First-principles data

With HSE06 hybrid DFT, we obtain for La6WO12 in R-3 a calculated band-gap energy of 4.6 eV.
Calculations on MgRb6Cl8 in #225 with HSE06 hybrid DFT yield a calculated band-gap energy of 5.8 eV.